{"formula": "Cu6ZnSi", "sg": "P-6m2, #187", "case": "(30-31) face", "xc": "r2SCAN meta-GGA", "E_surf [J m-2]": 1.45}
{"formula": "Y2MnIr3", "sg": "P63/mmc, #194", "case": "(10-11) face", "xc": "r2SCAN meta-GGA", "E_surf [J m-2]": 1.87}
{"formula": "ordered AlSb0.125As0.875", "sg": "F-43m, #216", "case": "(100) face", "xc": "r2SCAN meta-GGA", "E_surf [J m-2]": 1.12}
{"formula": "ordered CdTe0.8Se0.2", "sg": "I-4, #82", "case": "(121) face", "xc": "r2SCAN+rVV10", "E_surf [J m-2]": 0.50}
{"formula": "Sr3In2O5F2", "sg": "I4/mmm, #139", "case": "(105) face", "xc": "r2SCAN meta-GGA", "remark": "perhaps lowered by a distortion", "E_surf [J m-2]": 0.89}
{"formula": "Cs2TlYBr6", "sg": "Fm-3m, #225", "case": "(110) face", "xc": "r2SCAN+rVV10", "remark": "perhaps lowered by a distortion", "E_surf [J m-2]": 0.16}
{"formula": "MnGaSi", "sg": "I4/mmm, #139", "case": "(001) face, NSP calculation", "xc": "r2SCAN meta-GGA", "E_surf [J m-2]": 1.04}
{"formula": "cubic Ca3PCl3", "case": "(210) face", "xc": "r2SCAN meta-GGA", "E_surf [J m-2]": 0.63}
{"formula": "Fe3Ir8", "sg": "C2/m, #12", "case": "(111) face", "xc": "r2SCAN+rVV10", "E_surf [J m-2]": 3.23}
{"formula": "Mn4Co3", "sg": "R-3", "case": "(3-2-12) surface", "xc": "r2SCAN meta-GGA", "E_surf [J m-2]": 2.34}
{"formula": "CaNiIn5", "sg": "P4/mmm, #123", "case": "(100) face, NSP calculation", "xc": "r2SCAN meta-GGA", "E_surf [J m-2]": 0.74}
{"formula": "Ca2Pd4Ge3", "sg": "Cmce, #64", "case": "(010) face", "xc": "r2SCAN meta-GGA", "E_surf [J m-2]": 1.03}
{"formula": "BaTeS3", "sg": "Pnma, #62", "case": "(011) face", "xc": "r2SCAN+rVV10", "E_surf [J m-2]": 0.35}
{"formula": "Ti3Sn", "sg": "Pm-3m, #221", "case": "(100) face", "xc": "r2SCAN meta-GGA", "E_surf [J m-2]": 1.65}
{"formula": "Sr2Nb5O9", "sg": "P4/mmm, #123", "case": "(001) face", "xc": "r2SCAN meta-GGA", "E_surf [J m-2]": 1.16}
{"formula": "KCdGeAs2", "sg": "P-1", "case": "(010) surface", "xc": "r2SCAN+rVV10", "E_surf [J m-2]": 0.44}
{"formula": "Fe4CoAl", "sg": "P3m1, #156", "case": "(20-21) face", "xc": "r2SCAN meta-GGA", "E_surf [J m-2]": 2.56}
{"formula": "CS2O3F2", "sg": "P3121, #152", "case": "(01-13) face", "xc": "r2SCAN+D4", "E_surf [J m-2]": 0.12}
{"formula": "VO", "sg": "Pmmn", "case": "(101) surface", "xc": "r2SCAN meta-GGA", "E_surf [J m-2]": 1.40}
{"formula": "Y10NiAl3", "sg": "P63/mmc, #194", "case": "(10-11) face", "xc": "r2SCAN meta-GGA", "E_surf [J m-2]": 1.17}
{"formula": "NbNi4As2", "sg": "P42/mnm, #136", "case": "(221) face, NSP calculation", "xc": "r2SCAN meta-GGA", "E_surf [J m-2]": 1.57}
{"formula": "Ni5In", "sg": "P6/mmm, #191", "case": "(11-21) face", "xc": "r2SCAN meta-GGA", "E_surf [J m-2]": 1.75}
{"formula": "FeTi4S8", "sg": "C2/m, #12", "case": "(11-1) face", "xc": "r2SCAN meta-GGA", "E_surf [J m-2]": 0.41}
{"formula": "LiSr3RuO6", "sg": "R-3c", "case": "(10-14) surface", "xc": "r2SCAN meta-GGA", "E_surf [J m-2]": 1.19}